[r2SCAN meta-GGA] triclinic C16H16N2O2 (space group P-1): r2SCAN band gap without spin-orbit coupling = 2.68 eV
[r2SCAN meta-GGA] tetragonal CsK2PaF8 (space group I-4m2): r2SCAN band gap without spin-orbit coupling = 5.02 eV
[r2SCAN meta-GGA] trigonal FrRb2H3 (space group P-3m1): r2SCAN band gap without spin-orbit coupling = 2.70 eV
[r2SCAN meta-GGA] Rb3KCu2P2 (space group Pm): r2SCAN band gap without spin-orbit coupling = 1.30 eV
[r2SCAN meta-GGA] monoclinic HfPoSe4 (space group P2/m): r2SCAN band gap without spin-orbit coupling = 1.40 eV
[r2SCAN meta-GGA] Cs6K3AlSb4 (space group P63/mmc): r2SCAN band gap without spin-orbit coupling = 1.19 eV
[r2SCAN meta-GGA] trigonal RbAgHfF6 (space group P-31c): r2SCAN band gap without spin-orbit coupling = 3.85 eV
[r2SCAN meta-GGA] Ca6AsP2Br3 (space group C2/m): r2SCAN band gap without spin-orbit coupling = 1.81 eV